Simulation summary

r²SCAN ΔSCF on r²SCAN+rVV10 geometries gives a surface Hf atom (bonded to 6 O and H; 0.9 Å below the adsorbate-free surface's top heavy atom; one of 2 alike) beside intact adsorbed trisilylamine on pristine ($\bar{1}$11) facet of m-HfO$_{2}$ (surface coverage 0.76 nm⁻²) (remark: its lab check passed, but had no case like this; at best metastable, as a reacted form is lower; less sure for a transition metal in a compound) a Hf 4f7/2 CLS relative to the substrate component of 0.06 eV, a ΔBE_initial(Hf 4f7/2) vs. substrate peak of 0.07 eV and a screening component of the substrate-referenced hafnium 4f7/2 binding-energy shift of -0.01 eV.